Calculated properties

amorphous Ga-Zn-O with Ga:Zn = 5:1, O vacancy (charge +2) | r2SCAN (remark: not checked against measurements; a learned potential made the glass; without the cell's charged background, about 0.2 eV higher per unit of positive charge; with the core hole its sign may differ; some sites include a lasting rearrangement of the glass) | defect-induced change in the average initial-state 1s binding energy of the same oxygen atoms within 4 Å of the defect (mean across 35 sites) 0.19 eV | lowest of 35 per-site averages of the initial-state O 1s XPS binding energy shift for oxygen within 4 Å of the defect, with respect to the same atoms in its absence -0.29 eV | initial-state O 1s core-level shift (CLS) in binding energy, averaged over O within a 4 Å radius of the defect versus the same atoms in the pristine host, highest among 35 defect sites 0.46 eV
baddeleyite-type HfO2, defect pair of a magnesium substitutional on hafnium and a silicon substitutional on hafnium, charge -1, spin 1/2, about C1 symmetry, nucleus: Mg with 6 O at 2.06 to 2.30 Å, part of the defect, 3.1 Å from the atom with the most spin | r²SCAN on HSE06 geometries (remark: this charge is never the stable one; the isotropic part lacks core polarization) | isotropic part of the ²⁵Mg hyperfine tensor 0.10 MHz | ²⁵Mg axial hyperfine parameter b (A∥ = a + 2b) -0.12 MHz
amorphous phase of In-Ga-Zn-O with 1:3:6 cation stoichiometry, O atom (bonded to 1 Ga and 3 Zn at 1.97 to 2.05 Å), defect-free, quenched sample 7 | r²SCAN with semicore states (remark: such values missed their lab check; a learned potential made the glass) | C_Q (e²qQ/h) of ¹⁷O -2.18 MHz
aqueous cleavage of the Hf-O bond of Hf(OH)3-OZr(OH)3 (a cluster model of doped or mixed HfO2) by F⁻, 3 further explicit waters, etchant at 1 mol/L, a path on which the metal first binds the new group | r²SCAN-D4/SMD//B3LYP-D4 (remark: this method missed its lab check; the change with temperature is unreliable; the metal has fewer neighbors than in many solids, so may react far more easily than its film; the metal may hold too few waters; ωB97M-V's barriers on metals are below measured ones; forms with a further bridge, which can be much lower, were left out) | base-10 logarithm of the per-bond Eyring rate in s⁻¹ at 80 °C and an etchant concentration of 1 mol L⁻¹ 5.1
P-4m2 phase of GaAlAs2 with tellurium substituted for 1.56% of its arsenic atoms (3.4×10²⁰ dopants per cm³), ordered alloy, periodic array of neutral dopants, at the undoped r2SCAN lattice, no spin-orbit coupling | LAK on r²SCAN geometries (remark: not checked against measurements) | Γ-valley offset from the conduction band edge in the undoped material 0.144 eV | change in Γ-valley energy upon doping, measured from the conduction band edge -0.001 eV | undoped-host energy of the Γ–M conduction valley 0.94 of the way from Γ toward M, measured from the CBM 0.248 eV | change upon doping in the energy offset from the CBM of the conduction valley at fractional position 0.94 on the path from Γ to M -0.009 eV
second intermediate that forms as water, with the help of NH3, splits the Si–N bond of the silicon nitride model cluster Si(NHSiH3)(NH2)2-NHSiH3 in aqueous solution, 3 further explicit waters, etchant at 1 mol/L, associative path; at this point: adduct | ωB97M-V/SMD//B3LYP-D4 | WBI(Si–N_leaving) 0.73 | intrinsic atomic orbital (IAO) charge on the Si center 1.72 e | net atomic charge of the leaving N from IAO population analysis -1.18 e | Wiberg bond index of the newly formed Si–O bond 0.59
perovskite SrTiO3 with 2 Nd for Sr and 2 Al for Ti in 8 formula units, one quasi-random cell, stress-free, space group Amm2, pseudocubic axes a ≤ b ≤ c | LDA (remark: the same calculation in PBEsol on the r2SCAN+rVV10 structure missed its lab check) | aa component of the electronic dielectric tensor 5.77 | optical dielectric constant along the b axis 5.73 | electronic (ion-clamped) permittivity along c 5.73
Al8SbAs7 (F-43m), Ni on Al's site, an ordered alloy, on the 16e site with 3 As + 1 Sb neighbours at a mean 2.49 Å | G0W0@r²SCAN + r²SCAN relaxation energies (remark: less sure for a partly filled d or f shell; not converged with the cell's size; not checked against measurements) | transition level ε(+1/0) measured from the VBM 0.34 eV
the reaction NiO(iPr-dad)* → Ni(iPr-dad)* + O* on Ni(111), iPr-dad: 1,4-diisopropyl-1,4-diazabutadiene | harmonic transition-state theory on r²SCAN+rVV10//rev-vdW-DF2 (remark: the same calculation in rev-vdW-DF2 missed its lab check on barriers; the saddle has no imaginary mode on a rigid slab) | log10 of the reverse rate coefficient in s⁻¹ per surface site at 300 °C, for unit coverages of the reacting species 13.1
AlSb (F-43m) with S on 6.25% of the Sb sites (1.1×10²¹ cm⁻³), periodic array of neutral dopants, at the undoped r2SCAN+rVV10 lattice, no spin-orbit coupling | HSE06 on r²SCAN geometries (remark: not checked against measurements) | theoretical bandgap of the undoped material 1.738 eV
amorphous Ga-Zn-O with Ga:Zn = 1:5, O atom (bonded to 1 Ga and 2 Zn; 3.60 Å from the defect) at interstitial H (charge -1; as H on metal; nearest metals Zn at 1.7 Å, Zn at 1.7 Å, Zn at 2.2 Å, Zn at 2.8 Å and Zn at 3.4 Å) | HSE06 on r²SCAN geometries (remark: such values missed their lab check; a learned potential made the glass; usually not the lowest form at this charge) | C_Q (e²qQ/h) of ¹⁷O -4.84 MHz
OsAl (Pm-3m), Re migration by the vacancy mechanism, starting from Re on Os's site and a vacancy of Os, whose lowest pair has Re moved to Al's site | RPBE on r²SCAN geometries (remark: the same calculation in r2SCAN missed its lab check; an upper bound) | extrinsic diffusion activation energy (fixed vacancy concentration) 2.64 eV